{"formula": "beta-CsCoO2", "xc": "r2SCAN+U", "remark": "elastically unstable", "second-order elastic constant C44 [GPa]": 7.6, "second-order elastic constant C55 [GPa]": -4.3, "second-order elastic constant C66 [GPa]": 7.2}
{"formula": "Zr-Mn-Pd compound Zr5Mn4Pd", "sg": "P4/mmm", "xc": "r²SCAN", "4d-projected electron count per Zr site in the occupied bands": 3.2, "occupied Zr 4d band centre relative to E_F [eV]": -1.79, "3d-projected electron count per Mn site in the occupied bands": 5.6, "occupied Mn 3d band centre relative to E_F [eV]": -2.74, "4d-projected electron count per Pd site in the occupied bands": 9.2, "occupied Pd 4d band centre relative to E_F [eV]": -3.66}
{"formula": "lanthanum nickel ruthenium chloride La6NiRu2Cl3", "sg": "C2/m", "xc": "r2SCAN+rVV10", "absorption cross section per unit volume of a small sphere in water from 400 to 700 nm [μm²/μm³]": 13, "absorption cross section per unit volume of a small sphere in water from 700 to 1350 nm [μm²/μm³]": 7.2}
{"formula": "HfNbSb", "sg": "Pmmn", "xc": "r²SCAN", "average volume per atom [Å³/atom]": 20.6}
{"formula": "sodium copper hafnium chloride NaCu2HfCl8", "sg": "P-1", "xc": "r2SCAN+U+rVV10", "EFG V_zz (Na) [×10²¹ V/m²]": -0.35, "sodium electric field gradient (EFG) asymmetry parameter": 0.07, "Na quadrupolar coupling constant C_Q (absolute value) [MHz]": 0.880, "highest NQR transition frequency for Na [MHz]": 0.440, "EFG V_zz (Cu) [×10²¹ V/m²]": -6.01, "copper electric field gradient (EFG) asymmetry parameter": 0.05}
{"formula": "C5H16CdCl2O9P2", "sg": "P-1", "xc": "r2SCAN+rVV10", "electron effective mass m* [m₀]": 8.30}
{"formula": "RbKSiSeS2", "sg": "C2/m", "xc": "r2SCAN+rVV10", "hull distance [meV atom⁻¹]": 3, "cohesive energy [eV/atom]": 3.83, "ρ_calc [g/cm^3]": 2.81}
{"formula": "thallium uranium sulfide TlUS3", "sg": "Pm-3m", "xc": "r2SCAN+rVV10", "hull distance [meV atom⁻¹]": 56, "cohesive energy [eV/atom]": 4.71, "ρ_calc [g/cm^3]": 6.49}
{"formula": "yttrium silicide YSi3", "sg": "Cmcm", "xc": "r²SCAN", "avg. Bader vol. (Y) [Å^3]": 15.0, "avg. Bader vol. (Si) [Å^3]": 20.4}
{"formula": "manganese cobalt aluminum silicide MnCoAlSi", "sg": "Pmmm", "xc": "r²SCAN", "Drude plasma energy ħΩ_p [eV]": 4.74, "Fermi velocity v_F (rms) [×10⁵ m/s]": 5.31, "ρ_0λ product [×10⁻¹⁶ Ω m²]": 12.0, "plasma frequency along the direction where it is lowest [eV]": 4.43, "ħω_p (max) [eV]": 5.09, "ρ × λ (best axis) [×10⁻¹⁶ Ω m²]": 9.95}
{"formula": "Cs2TiI2Br4", "sg": "I4/mmm", "xc": "r2SCAN+rVV10", "n-type DOS effective mass [m₀]": 5.1, "conduction band effective density of states N_c at 300 K [per cm³]": 2.9e+20, "energy separation between the two lowest conduction bands [eV]": 0.00, "m_h [m₀]": 1.2, "m*_DOS,h [m₀]": 2.8, "effective density of states in the valence band at 300 K [per cm³]": 1.2e+20}
{"formula": "Tl3SmSb2Se6", "sg": "C2/m", "xc": "r2SCAN+rVV10", "6s-projected electron count per Tl site in the occupied bands": 1.9, "centroid of the occupied Tl 6s PDOS (E_VBM = 0) [eV]": -4.68, "6p-projected electron count per Tl site in the occupied bands": 1.0, "5d-projected electron count per Sm site in the occupied bands": 1.8, "5s-projected electron count per Sb site in the occupied bands": 1.9, "centroid of the occupied Sb 5s PDOS (E_VBM = 0) [eV]": -8.15}
{"formula": "calcium vanadium nitride Ca3VN3", "sg": "Cmcm", "xc": "r2SCAN with spin–orbit coupling", "r²SCAN bandgap including SOC [eV]": 1.06}
{"formula": "magnesium rhodium germanide Mg2Rh2Ge", "sg": "P4/mbm", "xc": "r²SCAN", "mean imaginary dielectric constant ε₂ due to interband transitions at wavelengths of 800 to 2500 nm": 11}
{"formula": "Sr-Pt-Cu compound Sr4Pt2Cu", "sg": "R-3m", "xc": "r²SCAN", "second-order elastic constant C11 [GPa]": 61.6, "second-order elastic constant C12 [GPa]": 29.1, "second-order elastic constant C13 [GPa]": 31.0, "second-order elastic constant C33 [GPa]": 56.5, "second-order elastic constant C44 [GPa]": 22.0, "second-order elastic constant C14 [GPa]": 5.9}
{"formula": "molybdenum iridium silicide MoIr2Si3", "sg": "Pmc21", "xc": "r²SCAN", "Re(ε) at 633 nm": 3.9, "imaginary part of the dielectric function at 633 nm": 14}